{"compound": "WMo2", "space_group": "Fmmm", "system": "(010) surface, 11.1 Å film", "method": "SevenNet-l3i5 (machine-learned potential)", "surface energy [J/m²]": 2.80}
{"compound": "GeSeSnTe (11-20) surface", "space_group": "R3m, rhombohedral", "system": "6.3 Å thick layer", "method": "revPBE", "remark": "doubtful: it includes the strain energy of another functional's geometry", "surface energy [J/m²]": 0.31}
{"compound": "TiTaSi2", "space_group": "Immm", "system": "(100) surface, 5.3 Å film", "method": "PET-OMat-S (machine-learned potential)", "surface energy [J/m²]": 1.91}
{"compound": "CdMg2O4Zn (0 1 0) surface", "space_group": "Amm2, orthorhombic", "system": "8.0 Å thick layer", "method": "DFT-PBE", "surface energy [J/m²]": 2.63}